DFT results

| compound | space group | theory | orbital contribution to the Ni magnetic moment with spins oriented along the c axis [Bohr magnetons] | local orbital moment on Ni for spin quantisation along the a axis [Bohr magnetons] |
|---|---|---|---|---|
| NiPt5Ag2 | I4/mmm | r²SCAN+SOC | 0.034 | 0.027 |